Q: What does EAM (force field) give for WPt₃ intermetallic [R3̄m, no. 166]?
A: The volume is 15.5 Å³/atom.

Task: estimate the DFT (LDA) result for Hf₂CuCo₃ intermetallic [P6₃/mmc, no. 194] (remark: doubtful).
Answer: volume 12.8 Å³/atom

Task: estimate the DFT-r2SCAN result for vanadium zinc aluminum carbide (V₄ZnAlC₂) [P6̄m2, no. 187].
Answer: volume 11.8 Å³/atom

Q: What does PET-MAD-S 1.6 (machine-learned potential) give for strontium copper oxide (Sr₂Cu₃O₅) [Immm, no. 71] (ε_biax = -2.25% in the (001) plane)?
A: The volume is 12.0 Å³/atom.